DFT results

We ran DD-PBE0 on HSE06 geometries on the Ca-N pair (CaHf–NO) in baddeleyite-type hafnia (charge +2, spin 1/2, on the O site with 3 Hf at a mean 2.08 Å, about C1 symmetry, nucleus: O with 1 N at 1.36 Å, 2 Hf at 2.12 to 2.40 Å and 1 Ca at 2.29 Å, 1.36 Å from the atom with the most spin) and found that its ¹⁷O hyperfine coupling (A_xx + A_yy + A_zz)/3 is -12.8 MHz, its electron–nuclear dipolar coupling constant T for ¹⁷O (A∥ = A_iso + 2T) is -22.8 MHz, its electric quadrupole interaction constant eQV_zz/h of O-17 is -11.1 MHz and its ∫(ρ↑ − ρ↓) dV over the atom's Voronoi cell is 0.121 electrons.